TPSS gives InAs [C2/m] a near-Fermi-level density of states (DOS, window half-width ≈ 0.2 eV) of 0.538 states/eV per atom and an average vF of 10.18 10⁵ m/s. PBEsol predicts that In2WB2 [Imm2] (+2.25% shear, axes [100] and [010]) has a near-Fermi-level density of states (DOS, window half-width ≈ 0.2 eV) of 0.327 states/eV per atom, a strain energy of 1.348 meV per atom and a tangential stress of 1.226 GPa. LDA predicts that Co2NiSi6 [P-3m1] (at 16 GPa) has a near-Fermi-level density of states (DOS, window half-width ≈ 0.2 eV) of 0.204 states/eV per atom. r²SCAN gives CeB6 [Pm-3m] (remark: doubtful) a near-Fermi-level density of states (DOS, window half-width ≈ 0.2 eV) of 0.730 states/eV per atom and a near-EF spin polarization of 76.82 %.